| Crystal | Case | Theory | Remark | Ionic polarization calculated from formal charges [μC cm⁻²] |
|---|---|---|---|---|
| anatase-phase TiO2 in which 1 Al and 1 V replace Ti atoms in a cell of 8 formula units | lowest-energy configuration found, relaxed to zero stress, space group P-42m, parent anatase axes with a ≤ b | DFT (LDA) | not checked against measurements; functionals disagree on whether it's polar; includes local shifts around the defects | 0.0 |